Calculated properties

| Crystal | Space group | Functional | Result |
|---|---|---|---|
| Ra₄ZrRu₃O₁₂ | R-3m | DFT-r2SCAN | hole mass (in the ab plane) 12 m_e; hole mass (along c) 7.3 m_e |
| Ni₃VSb₂(PO₄)₆ | R3 | r2SCAN+U | hole mass (in the ab plane) 24 m_e |